Calculated properties

Crystal & Symmetry & Functional & Result \\
\hline
AlGeHSr & P3m1 & PET-OMAD-S (machine-learned potential) & elastic constant C44 40.75 GPa; Poisson's ratio (Hill average) 0.197; longitudinal speed of sound in a polycrystal 4.927 km/s; transverse speed of sound in a polycrystal 3.025 km/s; elastic Debye temperature 374.4 K \\
InGa2As3 & P3m1 & PET-OMat-S+D3(BJ) (machine-learned potential) & elastic constant C44 26.97 GPa; Poisson's ratio (Hill average) 0.282; Vickers hardness (empirical estimate) 4.650 GPa; longitudinal speed of sound in a polycrystal 4.355 km/s; transverse speed of sound in a polycrystal 2.401 km/s; elastic Debye temperature 273.1 K \\
MoCoAl10 & R-3 & MACE-MPA-0 (machine-learned potential) & elastic constant C44 48.98 GPa \\
CdSSeZn & P3m1 & PET-MAD-S 1.6 (machine-learned potential) & elastic constant C44 17.22 GPa; Poisson's ratio (Hill average) 0.343; longitudinal speed of sound in a polycrystal 4.192 km/s; transverse speed of sound in a polycrystal 2.049 km/s; elastic Debye temperature 237.5 K \\